First-principles data

ωB97M-V/SMD//B3LYP-D4 with no outer waters predicts that aqueous [Mo(HPO4)(H2O)5]⁺ (octahedral, quartet, ligand bound by 1 phosphoryl O, protonated at phosphoryl O; ligand, in any protonation state: phosphate) has a Mo IAO atomic charge of 1.53 e, a net charge on the HPO4 ligand from IAO population analysis of -1.39 e, an average intrinsic atomic orbital (IAO) charge per coordinated water molecule of 0.17 e, a q_IAO(most positive H) of 0.448 e and an atomic spin population of molybdenum of 2.86.

ωB97M-V//ωB97X-D3(BJ) gives gaseous Cu(C2H5)(dmap) (dmap: 1-dimethylamino-2-propoxide) a multiplicity of the electronic ground state of 2.

r2SCAN+rVV10 gives the band of the Si-O stretch of OH bonded to Hf and Si (one mode per cell) at the reacting site before the step O-H* + O-Hf(OMe)3* → (O)2Hf(OMe)2* + MeOH (earlier: Hf(OMe)4 monomer binds at O-H and loses OMe as MeOH) on SiO2 (amorphous, surface OH: 4.1 nm⁻²) (1.5 nm² per periodic cell) (remark: one small patch, and a learned potential made the glass) an average length of the bonds undergoing the stretching vibration of 1.656 Å and an axial component of the bond's Cartesian interatomic force constant of 21.6 eV/Å².

r2SCAN predicts that an added F atom (bonded to 2 Hf at 2.08 Å with an angle of 142°; 2.7 Å into the monoclinic HfO2(001) from the electrode's outer plane) at F on O's site (2.7 Å into the monoclinic HfO2(001) from the electrode's outer plane) in a stack of m-HfO2(001) between two Ti3AlC(001) contacts (remark: one small model of the interface; atoms move off their sites; the stack's own moments are left out) has a F Bader charge (ground state) of -0.84 e and an on-site electron population difference, core-hole state minus ground state, in bands within ~1 eV of E_F of -0.01.

harmonic transition-state theory on rev-vdW-DF2 predicts that the reaction Al(dmap)(CH3)* → Al(dmap)* + CH3* on Al-terminated Ni2Al3(10-11) (dmap: 1-dimethylamino-2-propoxide) (remark: this method missed its lab check on barriers) has a log₁₀ of the forward rate constant k_f (s⁻¹) at 200 °C of 4.9, a log₁₀ of the forward rate constant k_f (s⁻¹) at 300 °C of 6.2, a log₁₀ of the forward rate constant k_f (s⁻¹) at 400 °C of 7.1 and a log10 of the site-normalized backward rate constant in s⁻¹ at unit coverages, 300 °C of 5.2.

r2SCAN with semicore states gives an In atom (bonded to 6 O at 2.16 to 2.27 Å) in amorphous InZnO_x (In/Zn = 1/2) (sample 3, generated by quenching, no defect introduced) (remark: such values missed their lab check, which had only other elements; a learned potential made the glass) a ¹¹⁵In NMR quadrupolar coupling parameter C_Q of 120 MHz.

r2SCAN predicts that an O atom (bonded to 4 Zn; 2.84 Å from the defect) at an O vacancy holding one H (charge +1; as H on metal; the missing O was bonded to 2 In and 1 Zn; nearest metals Zn at 2.0 Å, In at 2.1 Å, In at 2.5 Å, Zn at 2.8 Å and Zn at 3.2 Å) in amorphous In-Zn oxide (In:Zn = 1:5) (remark: such values missed their lab check; a learned potential made the glass) has a nuclear quadrupole coupling constant C_Q of ¹⁷O of -1.99 MHz and a quadrupole asymmetry parameter η of 0.25.

optB86b-vdW on r2SCAN geometries gives Hf diffusing by the vacancy mechanism in zirconium nitride [Fm-3m, #225] (on the Zr sublattice, in a pair with one Zr vacancy) (remark: the same calculation in r2SCAN missed its lab check) an activation energy of diffusion at a fixed vacancy concentration of 4.53 eV.

r2SCAN with a full core hole gives an O atom (neighbours Ga at 1.88 Å (which has 4 O), Zn at 2.06 Å (4 O), In at 2.15 Å (6 O), In at 2.44 Å (6 O)) in In-Ga-Zn oxide (amorphous, 1:1:2 metal atomic ratio) (no defects, quench #5, broadening = 1 eV, energy calibrated to expt. ZnO peak) (remark: such values missed their lab check; a learned potential made the glass) an oxygen K-edge XAS onset (0.25 Mb cross-section threshold) of 532.22 eV, a center of mass of the O K-edge XAS spectrum between 528 and 548 eV of 538.18 eV, a location of the 1st of 2 maxima in the O K-edge absorption cross-section of 534.1 eV and an O K-edge absorption peak energy (2nd of 2 peaks) of 537.1 eV.

RPBE//rev-vdW-DF2 gives cyclo[CH(O)CHCHCHCH]* → C5H5* + O* on the Rh(100) surface (remark: not checked against measurements) a surface reaction energy ΔE, each adsorbate in its own cell of -0.74 eV.

HSE06 gives a N-for-O substitution (N(O)) in cubic yttrium oxide [Ia-3, #206] (total magnetic moment 1 μB for q = +4 and 2 μB for q = +3, metastable configuration at q = +3) (remark: it has rearranged away from the named sites; one charge is never the lowest (negative U); a lower electronic state was found; the host also self-traps holes; such barriers missed their lab check, and real ones can be far lower) an E_b,p (classical, CC diagram, q = +3 before capture) of 0.91 eV and a Marcus barrier for valence-band hole capture by the +3 charge state of 0.78 eV.

RPBE gives bcc Mo Σ3 (111)[1-10] symmetric tilt grain boundary containing Br solute (one impurity atom per 0.69 nm²) (remark: only its sign in r2SCAN was checked against measurements) a solute-induced change in the work of separation per solute atom in the Rice-Wang model, lowest-energy site on either fracture surface (negative = embrittling) of -4.87 eV.

harmonic transition-state theory on rev-vdW-DF2 predicts that the reaction MoO2Cl2* → MoOCl2* + O* on Si-terminated tetragonal MoSi2(112) precovered with 4.8 Cl per nm² (1.24 nm² cell) (remark: this method missed its lab check on clean surfaces' barriers; the surface itself rearranges; the layer rearranges into a higher form than its reference, and a lower one may exist; the saddle has no imaginary mode on a rigid slab; may be too fast, as any rise to the separated fragments isn't counted) has a log₁₀ of the forward rate constant k_f (s⁻¹) at 200 °C of 9.2, a log₁₀ of the forward rate constant k_f (s⁻¹) at 300 °C of 9.8 and a log₁₀ of the forward rate constant k_f (s⁻¹) at 400 °C of 10.2.

HSE06 predicts that Bi on S's site in 1T-HfS2 [P-3m1] (remark: a charge may not be stable; not checked against measurements) has a PL band width W(300 K) for hole capture by the -1 state of 0.36 eV.

DD-PBE0 on HSE06 geometries predicts that a defect pair of an Y-for-Al substitution and a Zr-for-Al substitution (Y(Al)–Zr(Al)) in w-aluminum nitride (charge -1, spin 1, about Cs symmetry, nucleus: Zr with 5 N at 2.10 to 2.79 Å, part of the defect and with the most spin) (remark: sensitive to the k-mesh) has a net spin within the atom's Voronoi cell of 0.905 electrons.

r2SCAN gives interstitial H near the interface of SiO2 on the polar faces of 4H-SiC (model 3) (0.1 Å into the amorphous SiO2 from interface 2, the C face, (000-1), of 4H-SiC against SiO2, bonded to 1 C at charge +1, bonded to 1 Si at charge -1) (remark: one site in one model; shallow levels aren't counted; its depth differs with its charge) a trap charge state in equilibrium with E_F at E_v of 4H-SiC of 1 e and an equilibrium defect charge with E_F aligned to the bottom of the conduction band of 4H-SiC of -1 e.